Simulation summary

When InLiSe (P4/mmm) is calculated with DFT (PBE), the bulk modulus is 24 GPa.

When Zn4Se3Te (Cm) is calculated with PET-MAD-S 1.6 (machine-learned potential), the bulk modulus is 56 GPa.

We ran PET-OMAD-S (machine-learned potential) on PtAg2Cu3 (Cm) and found that its bulk modulus is 155 GPa.

When LiPd2Si (Fm-3m) is calculated with AM05, the bulk modulus is 159 GPa.

When InGaP₂ (P4̄m2, No. 115) (at the lattice parameters of InGaAs₂) is calculated with PET-OMAD-S+D3(BJ) (machine-learned potential), the bulk modulus is 44 GPa.

When CaMgNb2P4 (P4/mmm) (on the lattice of CaMgTi2P4) is calculated with MACE-MPA-0 (machine-learned potential), the bulk modulus is 95 GPa.

We ran DFT (PBE) on GaAlBi2 (P-4m2) and found that its bulk modulus is 37 GPa.

When Ba₃PbHf₂O₉ (P4/mmm, No. 123) is calculated with r2SCAN meta-GGA, the bulk modulus is 155 GPa.